According to PBEsol, rhombohedral ordered Sn$_{0.3}$Si$_{0.7}$ (space group R3m) (cell parameters taken from Ge$_3$Si$_7$) (remark: without LO-TO splitting) has a highest-frequency Γ mode without LO–TO splitting of 551 cm⁻¹.

According to rVV10, trigonal SnPtO (space group P3m1) (remark: doubtful; without LO-TO splitting) has a highest-frequency Γ mode without LO–TO splitting of 362 cm⁻¹.

At the MACE-MPA-0 (machine-learned potential) level, trigonal SnAlO$_3$ (space group P$\bar{3}$1m) (remark: without LO-TO splitting) shows a highest-frequency Γ mode without LO–TO splitting of 663 cm⁻¹.

At the PBEsol level, trigonal ordered CaAuP$_{0.5}$As$_{0.5}$ (space group P3m1) (at 4 GPa) (remark: without LO-TO splitting) shows a highest-frequency Γ mode without LO–TO splitting of 250 cm⁻¹.

At the r2SCAN level, antiperovskite Co$_4$N (ε_[111] = +2%, uniaxial) (remark: without LO-TO splitting) shows a highest-frequency Γ mode without LO–TO splitting of 669 cm⁻¹.

At the PBEsol level, trigonal Ga$_2$Pt$_2$ScMg (space group P$\bar{3}$m1) (remark: without LO-TO splitting) shows a highest-frequency Γ mode without LO–TO splitting of 314 cm⁻¹.

At the r2SCAN level, rhombohedral ordered CSi$_{1.5}$Ge$_{2.5}$ (space group R3m) (remark: without LO-TO splitting) shows a highest-frequency Γ mode without LO–TO splitting of 655 cm⁻¹.

According to rVV10, trigonal MoSnS$_3$Te (space group P3m1) (remark: without LO-TO splitting) has a highest-frequency Γ mode without LO–TO splitting of 405 cm⁻¹.

According to PBEsol, TiIr7 (space group Fm-3m) (-1% biaxial strain in the (001) plane) (remark: without LO-TO splitting) has a highest-frequency Γ mode without LO–TO splitting of 224 cm⁻¹.

According to MACE-MPA-0 (machine-learned potential), orthorhombic TaLuN$_2$O (space group Fmm2) (remark: without LO-TO splitting) has a highest-frequency Γ mode without LO–TO splitting of 917 cm⁻¹.

According to SG4, tetragonal Al$_6$PdCa (space group P4/mmm) (under biaxial strain of -2.4% in the (001) plane) (remark: without LO-TO splitting) has a highest-frequency Γ mode without LO–TO splitting of 404 cm⁻¹.

According to PET-OMat-S (machine-learned potential), RbLuS2 (space group P63/mmc) (remark: without LO-TO splitting) has a highest-frequency Γ mode without LO–TO splitting of 285 cm⁻¹.